crystal; space group; case; functional; remark; result
HfSiO4; I41/amd; F on O's site next to a vacancy of Hf, charge -1, C1 symmetry, further mode above the host's phonon bands: the only one, largest on an O with 1 Si and 1 Hf as neighbours; DFT (r2SCAN); -; harmonic wavenumber ν̃ 1150 cm-1
an O vacancy in amorphous In-Zn oxide (In:Zn = 1:1); -; -; HISS; "a learned potential made the glass; not checked against measurements; some of its traps are shallow in r2SCAN, and may ionise in a larger cell"; SD over samples of the (+2/0) charge-transition level between the most stable sites of each charge 0.10 eV
cobalt monoaluminide; Pm-3m; (111) cleavage, cut between atomic planes 0.81 Å apart, with Al outermost on one side and Co on the other; r2SCAN+rVV10 on r2SCAN geometries; not checked against measurements; relaxed W_sep (1×1 cell, total for the two surfaces) 6.64 J/m²
copper; Fm-3m; ordered Pt-for-Cu substitution (1 per 16 Cu sites), neutral Cu15Pt cell of symmetry Im-3m, in tension along [110], other stresses relaxed; DFT (r2SCAN); -; "volume strain εV in tension at ε = 1% 0.3 %; volume strain εV in tension at ε = 2.5% 0.7 %; volume strain εV in tension at ε = 5% 1.2 %; volume strain εV in tension at ε = 6.2% 1.4 %; volume strain εV in tension at ε = 7.5% 1.5 %; volume strain εV in tension at ε = 8.8% 1.6 %"